First-principles data

amorphous InGaZnO4 cooled from the melt at 270 K/ps, O atom (bonded to 1 In, 1 Ga and 2 Zn; 2.99 Å from the defect) at an O vacancy (charge +2; the missing O was bonded to 2 In and 2 Zn; nearest metals Zn at 1.6 Å, Zn at 1.9 Å, In at 2.5 Å, In at 2.6 Å and Ga at 3.0 Å); HSE06 on r²SCAN geometries (remark: such values missed their lab check; a learned potential made the glass; includes a lasting rearrangement of the glass); quadrupole coupling C_Q of ¹⁷O -3.27 MHz